DFT results

| Crystal | Space group | System | Method | Result |
|---|---|---|---|---|
| monoclinic Bi2NaLiS4 | P2/m, #10 | - | PET-MAD-S 1.6 (machine-learned potential) | VRH shear modulus G 26.33 GPa; E_Hill 65.94 GPa; ν_VRH 0.252; speed of sound (longitudinal, polycrystalline) 3.894 km/s; transverse acoustic velocity v_T in polycrystalline form 2.241 km/s; elastic Debye temperature θ_D 261.2 K |
| tetragonal InCo2Nb2 | P4/mbm, #127 | uniaxially strained by +1.5% along [100] | r²SCAN | DOS within ~0.2 eV of E_F 0.726 states/eV per atom; total energy per atom referenced to zero strain 1.710 meV atom⁻¹; uniaxial tensile stress (negative in compression) 2.503 GPa |
| cubic Au2MnLi | Fm-3m, #225 | parallel spin configuration | GGA-PBEsol | cell volume per atom 15 Å^3/atom |
| triclinic C7H5N3S6 | P-1, #2 | - | rVV10 | hole effective mass m_h* harmonically averaged over directions 1.304 m0; VRH shear modulus G 5.73 GPa; E_Hill 15.38 GPa; ν_VRH 0.342 |
| monoclinic CuPd6 | C2/m, #12 | - | GGA-PBEsol | theoretical energy gap 0.0 eV |
| orthorhombic IrCrTe | Cmcm, #63 | - | r²SCAN+D3(BJ) | enthalpy of formation -0.2 eV per atom |
| orthorhombic MnLa2KO5 | Immm, #71 | 120° spin spiral | r²SCAN | net spin moment 0.0 Bohr magnetons per atom |
| orthorhombic Zr4N3 | Cmmm, #65 | with the lattice vectors of Ti4N3 | HSE | DOS within ~0.2 eV of E_F 0.330 states/eV per atom |